the aqueous conversion of [Ga(NH3)3(OH)(H2O)2]²⁺ (octahedral, singlet) to [Ga(NH3)3(OH)]²⁺ (tetrahedral, singlet), balanced by liquid water | r2SCAN-D4/SMD//B3LYP-D4 with no outer waters (remark: not checked against measurements) | ΔG° at 25 °C: 3.8 kJ mol⁻¹
C(C)CHCHCHCH ring adsorbed on Rh(211) | r2SCAN+rVV10//rev-vdW-DF2 (remark: the same calculation in rev-vdW-DF2 missed its lab check; the slab's lower magnetic state isn't used) | formation energy w.r.t. CH4(g) + H2(g): 5.77 eV
aqueous conversion of [ScCl(H2O)7]²⁺ (square antiprismatic, singlet) to [ScCl(H2O)5]²⁺ (octahedral, singlet), liquid water as the balancing species | LC-ωPBE-D3(BJ)/SMD//B3LYP-D4 with no outer waters (remark: not checked against measurements) | ΔG° at 25 °C: -33.0 kJ mol⁻¹
reaction Mo((CH3)3CN)2(N(CH3)2)2* → Mo((CH3)3CN)2(N(CH3)2)* + N(CH3)2* on Mo(110) precovered with 4.6 O per nm², slab cell with a surface area of 1.75 nm² | optB88-vdW//rev-vdW-DF2 (remark: the same calculation in rev-vdW-DF2 missed its lab check on clean surfaces' barriers) | activation barrier relative to the adsorbed reactant: 0.59 eV | apparent activation energy relative to the gas-phase reactant: -3.59 eV | change in transition-state energy from the clean surface, with both energies relative to the gas: 0.42 eV
β-Si3N4 (0001) with surface densities of 6.0 nm⁻² for NH2 and 6.0 nm⁻² for NH, Cl atom (bonded to Zr) of intact adsorbed ZrCl4, surface concentration Γ = 0.67 nm⁻² | PBEsol ΔSCF on r2SCAN+rVV10 geometries (remark: its lab check passed, but had no case like this; less sure, as electrons probably drifted into a level that the hole pulls down) | Cl 2p3/2 binding energy (referenced to the vacuum level of the adsorbate-free surface, calibrated to one measured line): 202.91 eV
fluorinated α-Al2O3(0001), with 15.3 bridging F per nm², recoil ejection of AlF from the surface, kick along the outward normal to the group AlF as a whole with ligands that it shared with its neighbours, which has 3 Al-O, 2 Al-F and 1 F-Al bonds to the surface and whose Al lies 0.84 Å below the highest atom, 1.37 nm² cell at 0 K, one trajectory after a recoil of 7.416 eV | r2SCAN molecular dynamics (remark: may be off, as the trajectory didn't conserve energy well) | highest force resisting detachment of AlF from the surface: 5.86 eV/Å | AlF displacement along the outward normal at peak force: 0.420 Å | off-normal angle of the AlF3 trajectory as it gets clear of the surface: 28 ° | surface-parallel component of the AlF3 translational energy at escape: 0.15 eV | KE_rot + KE_vib of AlF3 as it clears the surface: 0.84 eV | substrate kinetic energy as AlF3 escapes from the surface: 0.67 eV
reaction [RuF2(OH)2(H2O)2] + HF ⇌ [RuF3(OH)(H2O)2] + H2O in aqueous solution | ωB97M-V/SMD//B3LYP-D4 with no outer waters (remark: not checked against measurements, and ωB97M-V/SMD's mean absolute error on binding constants is 8.1 log units) | logarithm of the equilibrium constant (log_10 K) at 25 °C: 3.3 | ΔG°_rxn(25 °C): -19.0 kJ mol⁻¹
Si(111)–Si3N4 interface, Si atom (bonded to 1 H at 1.46 Å and 3 N at 1.67 to 1.82 Å; 3.6 Å into the amorphous Si3N4 from the interface) in a stack | HSE (remark: one small model of the interface) | IAO partial charge on Si in the ground state: 1.27 e
gas-phase reaction NbF4(OtBu) → NbF4 + OtBu | a collision-limit estimate on ωB97M(2)//PBE0-D3(BJ) (remark: not checked against measurements) | log10 of the upper limit to the high-pressure-limit rate constant (s⁻¹) at 200 °C: -25.5 | log10 of the upper limit to the high-pressure-limit rate constant (s⁻¹) at 300 °C: -17.6 | log10 of the upper limit to the high-pressure-limit rate constant (s⁻¹) at 400 °C: -12.1
amorphous Al3O3N, one He atom, at one cell's lowest site, centred 2.54 Å from the nearest atom of the undisturbed glass, closest contact He to O 2.57 Å | rev-vdW-DF2 on r2SCAN+rVV10 geometries (remark: not checked against measurements; a learned potential made the glass) | solution energy E_sol (gas-phase reference, negative = bound): 0.14 eV
a-InGaZnO4 (cooling rate 3 K/ps), In atom (neighbours O at 2.05, 2.16, 2.18, 2.27 and 2.32 Å; H at 2.02 Å; nearest metal Ga at 3.06 Å; 2.02 Å from the defect) at interstitial H (charge 0; as H on metal; nearest metals In at 2.0 Å, Ga at 2.1 Å, Ga at 2.7 Å, Ga at 2.7 Å and In at 2.8 Å) | r²SCAN (remark: a learned potential made the glass; the structure isn't a minimum in HSE06; this method's Ga and In couplings were 30 to 70% too small in two measured radicals; the isotropic part lacks core polarization; this form is never the stable one in HSE06) | isotropic hyperfine parameter a for In-115: -235 MHz | ¹¹⁵In hyperfine interaction along the principal axis of weakest coupling: -204 MHz | ¹¹⁵In A-tensor principal value (middle by absolute value): -248 MHz | largest-magnitude principal value of the ¹¹⁵In hyperfine tensor: -253 MHz
bilayer of WSSe (Se-W-S from the bottom) on WSSe (S-W-Se from the bottom) sliding from AbA BaB to AbA CbC stacking, atomic planes listed from the bottom, A/B/C for anions and a/b/c for cations | rev-vdW-DF2 (remark: not checked against measurements; sensitive to the choice of valence shells) | interlayer adhesion energy in AbA BaB stacking: 23.19 meV/Å^2 | activation barrier Ea for lateral sliding from the AbA BaB stacking order: 32.37 meV per unit cell | activation energy per unit area for sliding away from the AbA BaB registry: 3.575 meV/Å^2 | sliding barrier ΔE from the AbA CbC state: 1.57 meV per unit cell | max. interlayer shear stress (initial stacking AbA BaB): 704 MPa